First-principles data

Task: estimate the r2SCAN result for ZnO (space group P63mc) with 1.39% V occupancy of the Zn sites (5.9×10²⁰ V atoms per cm³) (neutral dopants arranged periodically, fixed undoped r2SCAN cell, without spin-orbit interaction) (remark: the same calculation in HSE06 missed its lab check).
Answer: Fermi level above the valence band edge 2.109 eV, rise of the absorption edge 0.962 eV, optical effective mass of the electrons 0.400 m_e and unscreened plasma energy 1.42 eV

Task: estimate the r2SCAN result for Zr-substituted InAs (F-43m, 3.12% Zr occupancy on the In site, 5.6×10²⁰ cm⁻³) (periodic array of neutral dopants, at the undoped r2SCAN+rVV10 lattice, site symmetry 222, no spin-orbit coupling) (remark: the same calculation in HSE06 missed its lab check; another form is close in energy, and other methods may prefer it; dopant states pin the Fermi level, so the carrier count is an estimate).
Answer: Fermi level above the valence band edge 1.168 eV and rise of the absorption edge 1.080 eV

Q: What does r2SCAN give for InGaZnO4 (space group R3m) doped with 1.4×10²¹ cm⁻³ Ge on 11.1% of the Zn sites (crystalline, Ga and Zn in distinct layers, ordered neutral dopants, lattice constants fixed at pristine r2SCAN values, dopant site symmetry m, SOC neglected) (remark: the same calculation in HSE06 missed its lab check)?
A: The Fermi level above the valence band edge is 3.591 eV, the rise of the absorption edge is 1.849 eV, the optical effective mass of the electrons is 0.611 m_e and the unscreened plasma energy is 2.48 eV.

Task: estimate the r2SCAN result for cubic SrTiO3 (Pm-3m) with F at 4.17% of the O positions and a dopant density of 2.1 × 10²¹ /cm³ (neutral dopants arranged periodically, fixed undoped r2SCAN cell, without spin-orbit interaction) (remark: the same calculation in HSE06 missed its lab check; forms that distort the whole host were lower).
Answer: Fermi level above the valence band edge 2.696 eV, optical effective mass of the electrons 0.866 m_e and unscreened plasma energy 1.83 eV